Calculated properties

4H-SiC (P63mc), F on C's site next to a vacancy of Si, 4H polytype, charge 0, C1 but nearly Cs symmetry; HSE06 at r2SCAN's lattice; mean distance from F to 2 Si neighbours (for the defect's F): 1.913 Å